DFT results

Task: estimate the r2SCAN+rVV10 result for cubic SrZrO3(110) covered by hexagonal Hf(10-11).
Answer: shortest distance across 2.05 Å and interface dipole 1.41 eV

Q: What does r2SCAN+rVV10 give for rhombohedral AgScO2(01-12) covered by L12 VRh3(110)?
A: The shortest distance across is 1.78 Å and the interface dipole is 0.653 eV.

Q: What does r2SCAN+rVV10 give for trigonal La2O3(0001) covered by hexagonal Zn(0001)?
A: The shortest distance across is 2.13 Å and the interface dipole is 1.22 eV.

Q: What does r2SCAN+rVV10 give for orthorhombic Mg2SiO4(100) covered by tetragonal Mo3B2(100)?
A: The shortest distance across is 2.19 Å and the interface dipole is 2.00 eV.

Task: estimate the r2SCAN+rVV10 result for rhombohedral InBO3(10-11) covered by orthorhombic Cu3Sn(100).
Answer: shortest distance across 2.01 Å and interface dipole 0.0797 eV

Task: estimate the r2SCAN+rVV10 result for cubic CoCr2O4(100) covered by cubic ScPt3(100).
Answer: shortest distance across 1.94 Å and interface dipole -0.887 eV

Task: estimate the r2SCAN+rVV10 result for cubic RbCl(100) covered by tetragonal TiAl(110).
Answer: shortest distance across 2.67 Å and interface dipole 2.01 eV

Q: What does r2SCAN+rVV10 give for Fd-3m NdPt2(100) on I41/amd TiO2(112)?
A: The shortest distance across is 2.33 Å and the interface dipole is -2.32 eV.

Task: estimate the r2SCAN+rVV10 result for triclinic HfZrO4(001) [baddeleyite (001)] covered by hexagonal MgB2(0001).
Answer: shortest distance across 1.48 Å and interface dipole 1.25 eV

Q: What does r2SCAN+rVV10 give for Fd-3m LuIr2(110) on Pca21 ZrO2(110), fit 2?
A: The shortest distance across is 2.18 Å and the interface dipole is 1.41 eV.

Task: estimate the r2SCAN+rVV10 result for cubic GaP(100) covered by cubic LuS(100).
Answer: shortest distance across 2.66 Å

Q: What does r2SCAN+rVV10 give for cubic CdS(110) covered by hexagonal Ti(10-11)?
A: The shortest distance across is 2.31 Å and the interface dipole is -0.831 eV.

Q: What does r2SCAN+rVV10 give for orthorhombic Si2N2O(100) covered by orthorhombic PdSi(011)?
A: The shortest distance across is 1.64 Å.

Q: What does r2SCAN+rVV10 give for orthorhombic Zn2SnO4(001) [spinel (100)] covered by orthorhombic BaMgF4(010)?
A: The shortest distance across is 2.08 Å.

Q: What does r2SCAN+rVV10 give for I4/mmm In(110) on Pnma NdBO3(101), fit 2?
A: The shortest distance across is 2.27 Å and the interface dipole is 1.14 eV.

Q: What does r2SCAN+rVV10 give for cubic GaSb(110) covered by tetragonal MoB(001), coincidence cell 2?
A: The shortest distance across is 2.17 Å and the interface dipole is 0.527 eV.

Task: estimate the r2SCAN+rVV10 result for Im-3m Nb(100) on P63/mmc ScAl3C3(10-10).
Answer: shortest distance across 2.17 Å and interface dipole -0.174 eV

Q: What does r2SCAN+rVV10 give for rhombohedral BaTiO3(11-20) covered by cubic HfN(100)?
A: The shortest distance across is 1.98 Å and the interface dipole is -1.36 eV.

Q: What does r2SCAN+rVV10 give for rhombohedral ZnSnF6(01-12) covered by TiSi2(010) (Fddd)?
A: The shortest distance across is 1.85 Å and the interface dipole is -2.23 eV.

Task: estimate the r2SCAN+rVV10 result for cubic Xe(111) covered by cubic Nb3Ge(111).
Answer: shortest distance across 3.17 Å and interface dipole 1.40 eV

Q: What does r2SCAN+rVV10 give for P-62m TaN(10-10) on C2/m As2Te3(100)?
A: The shortest distance across is 2.55 Å and the interface dipole is 0.324 eV.

Q: What does r2SCAN+rVV10 give for orthorhombic BaZnOS(010) covered by tetragonal TaO2(100)?
A: The shortest distance across is 2.54 Å and the interface dipole is 0.944 eV.

Task: estimate the r2SCAN+rVV10 result for P4/mmm TiAl(101) on Pbcm CaNb2O4(010).
Answer: shortest distance across 3.04 Å and interface dipole 2.10 eV

Task: estimate the r2SCAN+rVV10 result for tetragonal Rb2HgO2(110) covered by hexagonal Cr2AlC(0001).
Answer: shortest distance across 1.95 Å and interface dipole 2.90 eV